DFT results

With r2SCAN ΔSCF on r2SCAN+rVV10 geometries, we obtain for a C atom (bonded to 3 H and Al; one of 2 alike) of intact adsorbed AlHMe2 on β-Si3N4(0001) with 6.0 NH2 and 6.0 NH per nm² (coverage 0.67 per nm²) (remark: not checked against measurements) a core-level C 1s binding-energy shift (relative to C bonded to 3 H and Al in gaseous AlHMe2) of -2.52 eV, an initial-state part of the C 1s shift (relative to C bonded to 3 H and Al in gaseous AlHMe2) of -1.55 eV and a final-state (screening) part of the C 1s shift (relative to C bonded to 3 H and Al in gaseous AlHMe2) of -0.97 eV.
With PBEsol ΔSCF on r2SCAN+rVV10 geometries, we obtain for a C atom (bonded to H and 2 N; C-N 1.34 Å) of intact adsorbed 1,2,4-triazole on Mo(110), with half a layer of O in threefold hollows (2×1) (coverage 0.89 per nm²) (remark: not checked against measurements) a core-level C 1s binding-energy shift (relative to C bonded to H and 2 N in gaseous triazole, 1.32 and 1.36 Å from its heavy neighbours, after adding the adsorbate-free surface's work function) of -1.24 eV.